Within PBEsol, the (1 0 1) surface plane of Ni2TlS2 (I4/mmm) (3.6 Å thin film) is found to have a work function φ of 4.6 eV.

Within PBE, the (1 0 0) surface plane of ordered Ge0.5SiSn0.5C (I-4m2) (7.0 Å thin film) is found to have a work function φ of 4.5 eV.

The (110) surface of rock-salt SnSe (Fm-3m) (18.9 Å film) was studied in PBE (remark: doubtful), where its work function φ equals 4.2 eV. In experiments on SnSe (Pnma), the work function is 3.9 eV.

Within r²SCAN+rVV10, the (1 1 0) surface plane of Heusler NbRu2Al (4.3 Å thin film) is found to have a work function φ of 4.6 eV.

Within revPBE, a (111) slab of Ag (silver) (roughly 12 Å in thickness, outermost Ag sites occupied by Cu) (remark: doubtful) is found to have a work function φ of 4.2 eV.

The (1 0 0) surface plane of GaAl2 (C2/m) (14.0 Å thin film) was studied in r²SCAN+D3(BJ), where its work function φ equals 4.2 eV.

Within PBE, the (0 1 0) surface plane of Ti2CrN3 (Immm) (8.4 Å thin film) is found to have a work function φ of 3.4 eV.

The (11-20) surface plane of TaVN2 (P-6m2) (5.7 Å thin film) was studied in PBE, where its work function φ equals 4.2 eV.

Within PBEsol, a (001) film of Fe2CoO3 (about 13 Å thick) is found to have a work function φ of 4.0 eV.

Within r²SCAN, the (11-20) surface of TaMoN2 (P3m1) (6.1 Å film) is found to have a work function φ of 3.8 eV.

Within PBEsol, the (0 0 1) surface plane of TaAg (P4/nmm) (12.1 Å thin film) is found to have a work function φ of 4.7 eV.

Within PBEsol, the (1 1 0) surface plane of Fe4CoPt5 (P4/mmm) (5.7 Å thin film) is found to have a work function φ of 5.1 eV.

The (10-11) surface plane of Ag4Al (R-3m) (7.5 Å thin film) was studied in r²SCAN, where its work function φ equals 4.2 eV.

Within revPBE, the (11-20) surface plane of IrCuAl3 (P3m1) (8.4 Å thin film) is found to have a work function φ of 4.4 eV.

Within LDA, the (1 1 0) surface plane of B1 titanium carbide (4.6 Å thin film) is found to have a work function φ of 4.4 eV. When the (110) surface of TiC (Fm-3m) is measured, the work function is 3.7 eV ((110) face).

Within vdW-DF2, the (11-20) surface of VTiCN (R3m) (4.4 Å film) is found to have a work function φ of 3.9 eV.

Within optB88-vdW, a two-dimensional structure of SbNbSe4 (P2/m) (1 ML) is found to have a work function φ of 5.5 eV.

The (0 0 1) surface plane of MgPt2Al (P21) (14.9 Å thin film) was studied in rev-vdW-DF2, where its work function φ equals 4.3 eV.

The (1 1 0) surface plane of LuTiN2 (P4/mmm) (6.7 Å thin film) was studied in PBE, where its work function φ equals 2.2 eV.

Within LDA, a two-dimensional structure of Ta2PdS6 (C2/m) (2 layers thick) is found to have a work function φ of 5.8 eV.

Within LDA, the (1 1 0) surface plane of alpha-tin (Fd-3m) (H-passivated thin film, t = 14.1 Å) (remark: doubtful) is found to have a work function φ of 4.7 eV.

Within PBE, the (010) surface of Pt3Se4Te2 (C2/m) (7.7 Å film) is found to have a work function φ of 4.8 eV.

Within PBE, a (010) slab of TaW (parent-cubic {110} orientation, with a thickness of about 12 Å) is found to have a work function φ of 4.8 eV.

Within LDA, the (11-20) surface plane of ordered FeSe0.5Te0.5 (P-6m2) (4.0 Å thin film) is found to have a work function φ of 5.1 eV.